First-principles data

| formula | case | theory | remark | energy relative to the polar Pca21 film [meV per formula unit] |
|---|---|---|---|---|
| cerium-doped tetragonal-phase ZrO2 (P42/nmc), doping level 6.25% of cation sites | in-plane lattice fixed to the polar phase's (111) plane at +2% biaxial strain, most stable orientation of this phase, one Zr30Ce2O64 special quasirandom structure | HSE06 on r2SCAN+rVV10 geometries | the same calculation in r2SCAN+rVV10 missed its lab check; the tetragonal cell is distorted, and is tetragonal only on average | 10.5 |
| orthorhombic antipolar polymorph of HfO2 with Pbca symmetry | epitaxial constraint: polar phase (001), biaxial strain 0%, orientation chosen by lowest energy for this phase | GGA-PBEsol | not checked against measurements | -15.7 |
| t-Hf0.5Zr0.5O2:Gd (P42/nmc) with 6.25% Gd on the cation sublattice and 1.56% charge-compensating V_O on the O sublattice | in-plane lattice fixed to the polar phase's (111) plane at -1% biaxial strain, most stable orientation of this phase, one Hf15Zr15Gd2O63 special quasirandom structure | r²SCAN | the same calculation in r2SCAN+rVV10 missed its lab check | 14.4 |
| polar orthorhombic Hf0.5Zr0.5O2 (space group 29) with a cation-site Ge fraction of 6.25% | in-plane lattice fixed to the polar phase's (001) plane at 0% biaxial strain, most stable orientation of this phase, one Hf15Zr15Ge2O64 special quasirandom structure | LDA | not checked against measurements | 0.0 |
| t-Hf0.5Zr0.5O2:Ga (P42/nmc) with 6.25% Ga on the cation sublattice and 1.56% charge-compensating V_O on the O sublattice | in-plane lattice fixed to the polar phase's (001) plane at -3% biaxial strain, most stable orientation of this phase, one Hf15Zr15Ga2O63 special quasirandom structure | GGA-PBEsol | the same calculation in r2SCAN+rVV10 missed its lab check | -19.9 |
| ZrO2 in the antipolar Pbca structure with a cation-site Ti doping level of 6.25% | in-plane lattice fixed to the polar phase's (001) plane at -1% biaxial strain, most stable orientation of this phase, one Zr30Ti2O64 special quasirandom structure | HSE06 on r2SCAN+rVV10 geometries | not checked against measurements | -9.0 |
| cerium-doped tetragonal-phase HfO2 (P42/nmc), doping level 6.25% of cation sites | in-plane lattice fixed to the polar phase's (001) plane at -2% biaxial strain, most stable orientation of this phase, one Hf30Ce2O64 special quasirandom structure | LDA | the same calculation in r2SCAN+rVV10 missed its lab check | 39.3 |
| nonpolar orthorhombic Pbcn polymorph of HfO2 at an Ba cation fraction of 3.12% and a compensating O-vacancy site fraction of 1.56% | in-plane lattice fixed to the polar phase's (001) plane at -3% biaxial strain, most stable orientation of this phase, one Hf31BaO63 special quasirandom structure | GGA-PBEsol | not checked against measurements | 8.6 |